DFT results

When ordered Ge0.875Si0.125 (Pmm2) (-1.5% biaxial strain in the (100) plane) is calculated with DFT-LDA, the volume is 21.0 Å³ per atom.